DFT results

α-PbO2-type TiO2 with 1 Nd for Ti and 1 Ta for Ti in 16 formula units, lowest arrangement found, stress-free
functional: DFT (LDA)
remark: the same calculation in r2SCAN+rVV10 missed its lab check; the rutile cell is partly reconstructed; the rutile cell can't hold a distortion that may lower it; the α-PbO2-type cell is partly reconstructed; these methods wrongly put other TiO2 phases below rutile; the α-PbO2-type cell's phonons weren't tested
energy relative to rutile: -72.7 meV per formula unit

16-formula-unit anatase TiO2 cell containing 2 In_Ti and 1 oxygen vacancy (V_O), most stable configuration found, fully relaxed cell
functional: r²SCAN+rVV10
remark: this method missed its lab check; the rutile cell can't hold a distortion that may lower it; these methods wrongly put other TiO2 phases below rutile
energy relative to rutile: 26.3 meV per formula unit